tetragonal SrTiO3 (I4/mcm), Tc on Ti's site, charge +1, spin 1, about C1 symmetry, nucleus: O with 1 Ti at 1.90 Å, 1 Tc at 2.01 Å and 2 Sr at 2.71 to 2.75 Å, 2.01 Å from the atom with the most spin / HSE (remark: some of the distortion may be the host's own) / ¹⁷O Fermi contact term: 0.74 MHz / ¹⁷O anisotropic hfi parameter (A∥ − a)/2: 2.60 MHz / ¹⁷O quadrupole coupling constant: -3.02 MHz / EFG asymmetry parameter η: 0.07 / spin-up minus spin-down electron count in the atom's Voronoi cell: 0.071 electrons / p contribution to the site's PAW-sphere spin magnetisation: 0.037 electrons
beta-Ga2O3 (C2/m), Mg(Ga)-N(O) complex, charge +3, spin 1/2, on the O site with 3 Ga at a mean 1.91 Å and the Ga site with 6 O at a mean 2.00 Å, about C1 symmetry, nucleus: O with 1 N at 1.34 Å and 2 Ga at 2.03 to 2.25 Å, 1.34 Å from the atom with the most spin / DD-PBE0 on HSE06 geometries / ¹⁷O Fermi contact term: -15.1 MHz / ¹⁷O anisotropic hfi parameter (A∥ − a)/2: -26.5 MHz / ¹⁷O quadrupole coupling constant: -11.8 MHz / spin-up minus spin-down electron count in the atom's Voronoi cell: 0.138 electrons
HfZrO4 (Pc), N(O)-Y(Hf) complex, polar orthorhombic phase, Hf and Zr in alternate (001) planes, charge +3, spin 1/2, on the O site with 2 Hf and 1 Zr at a mean 2.11 Å, about C1 symmetry, nucleus: O with 1 N at 1.35 Å, 1 Hf at 2.23 Å, 1 Zr at 2.34 Å and 1 Y at 2.45 Å, 1.35 Å from the atom with the most spin / HSE / ¹⁷O Fermi contact term: -17.4 MHz / ¹⁷O anisotropic hfi parameter (A∥ − a)/2: -24.0 MHz / ¹⁷O quadrupole coupling constant: -12.3 MHz / EFG asymmetry parameter η: 0.19 / spin-up minus spin-down electron count in the atom's Voronoi cell: 0.128 electrons / atomic s spin population ρ_s (PAW sphere): 0.003 electrons
alpha-Al2O3 (R-3c), Zn(Al)-V(O) complex, charge 0, spin 1/2, about C1 symmetry, nucleus: O with 4 Al at 1.85 to 2.01 Å, 4.01 Å from the atom with the most spin / HSE / ¹⁷O Fermi contact term: -27.0 MHz / ¹⁷O anisotropic hfi parameter (A∥ − a)/2: -4.56 MHz / ¹⁷O quadrupole coupling constant: 2.93 MHz / EFG asymmetry parameter η: 0.66 / spin-up minus spin-down electron count in the atom's Voronoi cell: 0.031 electrons / atomic s spin population ρ_s (PAW sphere): 0.003 electrons
HfO2 (Pca21), Si on Hf's site next to Y on Hf's site, charge 0, spin 1/2, about C1 symmetry, nucleus: O with 1 Si at 1.71 Å and 3 Hf at 2.28 to 2.72 Å, 2.53 Å from the atom with the most spin / DD-PBE0 on HSE06 geometries (remark: a lower, rearranged state exists; the electron may be partly the host's own) / ¹⁷O Fermi contact term: -5.77 MHz / ¹⁷O anisotropic hfi parameter (A∥ − a)/2: -5.08 MHz / ¹⁷O quadrupole coupling constant: -4.45 MHz / spin-up minus spin-down electron count in the atom's Voronoi cell: 0.027 electrons
alpha-quartz SiO2, K(i) defect, charge 0, spin 1/2, about C1 symmetry, nucleus: O with 2 Si at 1.60 to 1.75 Å and 1 K at 2.76 Å, 1.75 Å from the atom with the most spin / DD-PBE0 on HSE06 geometries (remark: this charge is never the stable one) / ¹⁷O Fermi contact term: -120 MHz / ¹⁷O anisotropic hfi parameter (A∥ − a)/2: -19.3 MHz / ¹⁷O quadrupole coupling constant: -4.10 MHz / spin-up minus spin-down electron count in the atom's Voronoi cell: 0.132 electrons
HfSiO4 (I41/amd), Al(Si)-La(Hf) complex, charge -1, spin 1/2, about C1 symmetry, nucleus: O with 1 Al at 1.69 Å, 1 Hf at 2.02 Å and 1 La at 2.35 Å, 2.47 Å from the atom with the most spin / r2SCAN on HSE06 geometries (remark: in a test radical the isotropic part was over 25% off the all-electron value) / ¹⁷O Fermi contact term: -14.4 MHz / ¹⁷O anisotropic hfi parameter (A∥ − a)/2: -23.1 MHz
ZnO, Na(Zn)-Na(Zn) complex, charge -1, spin 1/2, about Cs symmetry, nucleus: O with 2 Zn at 1.98 Å and 2 Na at 2.25 to 2.27 Å, with the most spin / DD-PBE0 on HSE06 geometries / ¹⁷O Fermi contact term: -43.9 MHz / ¹⁷O anisotropic hfi parameter (A∥ − a)/2: -125 MHz / ¹⁷O quadrupole coupling constant: -14.6 MHz / spin-up minus spin-down electron count in the atom's Voronoi cell: 0.856 electrons
InGaZnO4 (P2/m), W(In) defect, Ga and Zn ordered in rows, charge +1, spin 1, on the In site with 6 O at a mean 2.19 Å, about C2h symmetry, nucleus: O with 1 Ga at 1.99 Å, 1 W at 2.12 Å and 2 In at 2.24 Å, 2.12 Å from the atom with the most spin, mean of 2 alike / DD-PBE0 on HSE06 geometries (remark: sensitive to the k-mesh) / ¹⁷O Fermi contact term: 0.35 MHz / ¹⁷O anisotropic hfi parameter (A∥ − a)/2: 1.70 MHz / ¹⁷O quadrupole coupling constant: 1.60 MHz / spin-up minus spin-down electron count in the atom's Voronoi cell: 0.059 electrons
cubic Y2O3 (Ia-3), Ca(Y)-Si(Y) complex, charge -1, spin 1/2, on the Y site with 6 O at a mean 2.28 Å and the Y site with 6 O at a mean 2.28 Å, about C1 symmetry, nucleus: O with 4 Y at 2.23 to 2.30 Å, 4.25 Å from the atom with the most spin / DD-PBE0 on HSE06 geometries (remark: this charge is never the stable one) / ¹⁷O Fermi contact term: -18.2 MHz / ¹⁷O anisotropic hfi parameter (A∥ − a)/2: -3.75 MHz / ¹⁷O quadrupole coupling constant: -1.03 MHz / spin-up minus spin-down electron count in the atom's Voronoi cell: 0.069 electrons
alpha-quartz GeO2, Al(Ge)-F(O) complex, charge +1, spin 1/2, about C1 symmetry, nucleus: O with 1 Al at 1.82 Å and 1 Ge at 1.84 Å, with the most spin / HSE (remark: HSE06, which gave the structure, may spread the hole too far) / ¹⁷O Fermi contact term: -50.1 MHz / ¹⁷O anisotropic hfi parameter (A∥ − a)/2: -122 MHz / ¹⁷O quadrupole coupling constant: -12.5 MHz / EFG asymmetry parameter η: 0.77 / spin-up minus spin-down electron count in the atom's Voronoi cell: 0.815 electrons / atomic s spin population ρ_s (PAW sphere): 0.012 electrons
monoclinic ZrO2, W(Zr) defect, charge +1, spin 1/2, about C1 symmetry, nucleus: O with 1 W at 2.04 Å and 3 Zr at 2.19 to 2.33 Å, 2.04 Å from the atom with the most spin / r2SCAN on HSE06 geometries (remark: in a test radical the isotropic part was over 25% off the all-electron value) / ¹⁷O Fermi contact term: -1.47 MHz / ¹⁷O anisotropic hfi parameter (A∥ − a)/2: -3.03 MHz